HSE predicts that C15H10N2OS (space group P-1, No. 2) has a calculated E_g of 2.9 eV.
r²SCAN gives La6Mg23Ru (space group Fm-3m, No. 225) a L* value of 87, an a* value of 0.00, a yellowness (b*) of 5 and a C* (CIELAB color) of 5.
r²SCAN gives Lu3O3P (space group C2/m, No. 12) an oxygen 2p occupation number per atom of 4.9 and an oxygen 2p band centre (filled states only, valence band top at zero) of -5.19 eV.
r²SCAN+rVV10 gives ordered AgInTe0.5S1.5 (space group C2, No. 5) an enthalpy of formation of -0.5 eV atom⁻¹.
r²SCAN shifted to the HSE06 gap predicts that Ag2Cl6Pd (space group Pnnm, No. 58) has a long-wavelength index of refraction of 2.81, a high-frequency dielectric constant ε_∞ of 7.91, a real part of the complex refractive index at 589 nm of 2.74, a Δn(λ → ∞) of 0.655, an optical anisotropy Δn (589 nm) of 1.187 and a direct absorption onset at α = 1 μm⁻¹ of 1.43 eV.
r²SCAN predicts that GeInPd2Sr (space group P4/nmm, No. 129) has a germanium 4s occupation number per atom of 1.5, a centroid of the occupied Ge 4s PDOS (E_F = 0) of -8.88 eV, a germanium 4p occupation number per atom of 3.1 and a centroid of the occupied Ge 4p PDOS (E_F = 0) of -3.08 eV.
r²SCAN+rVV10 gives As4In2SnZn (space group I-42m, No. 121) a m_h* (ab plane) of 0.39 mₑ and a m_h* (∥ c) of 0.40 mₑ.
r²SCAN predicts that Cu2MgSr2 (space group Immm, No. 71) has a d(log moment)/d(log volume) of 0.15 and a K of 33.2 GPa.
HSE gives Br8Ce2In (space group C2/m, No. 12) a calculated direct band gap of 0.89 eV.
r²SCAN predicts that LaMgCu5 (space group Pnma) has an enthalpy of formation of -0.2 eV atom⁻¹.
r²SCAN+rVV10 predicts that CeKPb2Se4 (space group P2/m, No. 10) has a calculated E_g of 1.0 eV.
r²SCAN+rVV10 gives P2S7ScTl2 (space group C2, No. 5) a volume of 24 A^3/atom.
r²SCAN gives Pd3SrY2 (space group P4/mmm, No. 123) a ρ × λ (worst axis) of 14.3 ×10⁻¹⁶ Ω m².
r²SCAN+rVV10 gives CsLiNaSb (space group P2_1/m, No. 11) a m*_DOS (electrons) of 0.22 mₑ, an effective density of states at the conduction band edge at room temperature of 2.6e+18 cm⁻³, an energy separation to the next conduction band of 0.43 eV, an effective mass of holes of 0.64 mₑ, a hole density-of-states effective mass of 1.4 mₑ and a 300 K effective density of valence-band states N_V of 4.4e+19 cm⁻³.
r²SCAN predicts that Ca3Ir2Cu2Si4 (space group Immm) has a bulk modulus K of 107 GPa.
r²SCAN+rVV10 predicts that ordered Rb0.5Na2.5P (space group Immm, No. 71) has a m_e* of 0.15 mₑ.